## Mg2Hg2RhNi (C2, no. 5)
r2SCAN results
volume: 19.4 Å³/atom

## Mg3Hf5ZrN3 (Cm, no. 8)
PBEsol results
volume: 17.0 Å³/atom

## Ni3PdIn8 (Pm-3m)
r2SCAN results
volume: 20.1 Å³/atom

## LaPdCuZn (R3m, no. 160), -2.4% biaxial strain in the (11-20) plane
r2SCAN+D3(BJ)-ATM+SOC results
volume: 19.2 Å³/atom